With r2SCAN+rVV10, we obtain for the reaction PH3(g) → PH2* + H* (dissociative adsorption; PH2 goes to the Al atom and H to the N atom) at two bonded surface atoms (bare Al and bare N) on bare AlN(112̄0) (1.07 nm² surface cell) (remark: its k-points omit Γ, so the gap may be too wide) a pre-reaction HOMO level of the slab relative to E_vac of -6.06 eV and an E_LUMO − E_vac of the slab before reaction of -2.03 eV.
With r2SCAN+rVV10, we obtain for the reaction O-H* + Sn(NMe2)4 → O-Sn(NMe2)3* + HNMe2 (first ligand exchange) on β-Ga₂O₃(010) carrying OH groups at 5.8 per nm² terminal and 5.8 per nm² bridging (1.37 nm² surface cell) a pre-reaction HOMO level of the slab relative to E_vac of -6.92 eV, an E_LUMO − E_vac of the slab before reaction of -3.52 eV and a transition-state shift in the cell's outward dipole with respect to the surface before the reaction step of 0.14 e Å.
With r2SCAN+rVV10, we obtain for the etch step (*O)SiF(CH3)2 + HCl(g) → *OH + SiClF(CH3)2(g) (HCl breaking the last Si-O back bond) on α-cristobalite SiO₂ cut along the (101) plane and hydroxylated to 4.9 Q³ Si–OH groups per nm² (1.63 nm² supercell) a slab HOMO energy vs. vacuum after reaction, with any gas-phase product removed of -8.30 eV, an E_LUMO − E_vac of the slab (after the step, any gaseous product desorbed) of -1.59 eV and an outward dipole difference per cell, μ_final − μ_initial, between the surfaces after and before the step, with any gaseous product desorbed of -0.31 e Å.
With r2SCAN+rVV10, we obtain for the reaction O-Si(SiCl3)Cl2* + H2O → O-Si(SiCl3)Cl(OH)* + HCl (co-reactant's ligand exchange; following O-H* + Si2Cl6 → O-Si(SiCl3)Cl2* + HCl; the grafted Si is bonded to one O and two OH of the surface; SiCl3 = trichlorosilyl) on hydroxylated α-Al₂O₃(0001) slab carrying 15.3 bridging OH groups per square nanometre (1.37 nm² surface cell) a pre-reaction HOMO level of the slab relative to E_vac of -7.02 eV, an E_LUMO − E_vac of the slab before reaction of -2.03 eV, a slab HOMO energy vs. vacuum after reaction (any gas-phase product removed) of -6.54 eV and a vacuum-referenced LUMO level of the slab after the step and desorption of any gaseous product of -1.68 eV.
Calculations on the etch step H(g) → H (on the site's neighbour Ge), with the surface's Si-Ge parted (the first reaction of H• near the Si-Ge back bond of (*Ge)2SiCl2; once the site has reacted with 1 Cl2) on Si0.5Ge0.5(100)-(2×1), with one Cl on each dimer atom (near the site: one Ge that starts bonded to Si at 2.37, Si at 2.39, Si at 2.42 and Ge at 2.47 Å, 1.22 nm² cell) with r2SCAN+rVV10 (remark: includes the strain of a crowded layer; its k-points omit Γ, so the gap may be too wide; one random arrangement of the alloy) yield an E_HOMO (slab, before reaction, vs. vacuum) of -6.28 eV and a vacuum-aligned LUMO level of the starting slab of -4.81 eV.
With r2SCAN+rVV10, we obtain for the etch step (*Si)2(*SiF)SiF + F2(g) → (*Si)(*SiF)SiF2 + *SiF (F2 breaking the Si-Si back bond; biaxially strained by -2%) on Si(100)-(2×1), with one F on each dimer atom (1.14 nm² cell) (remark: its k-points omit Γ, so the gap may be too wide) an E_HOMO (slab, before reaction, vs. vacuum) of -6.60 eV, a vacuum-aligned LUMO level of the starting slab of -5.20 eV, a slab HOMO energy vs. vacuum after reaction, with any gas-phase product removed of -6.74 eV and an E_LUMO − E_vac of the slab (after the step, any gaseous product desorbed) of -5.30 eV.
Calculations on the etch step (*Ge)2(*GeH)GeCl + HF(g) → (*Ge)2GeClF + *GeH2 (HF breaking the Ge-Ge dimer bond) on H-terminated Ge(100)-(2×1) (one H per dimer atom) (1.28 nm² supercell) with r2SCAN+rVV10 (remark: its k-points omit Γ, so the gap may be too wide) yield an E_HOMO (slab, before reaction, vs. vacuum) of -5.22 eV and a vacuum-aligned LUMO level of the starting slab of -3.83 eV.
With r2SCAN+rVV10, we obtain for the reaction AlMe3 → AlMe2* + Me* (dissociative adsorption) on bare β-Si3N4(0001) (1.50 nm² surface cell) a pre-reaction HOMO level of the slab relative to E_vac of -6.21 eV and an E_LUMO − E_vac of the slab before reaction of -3.34 eV.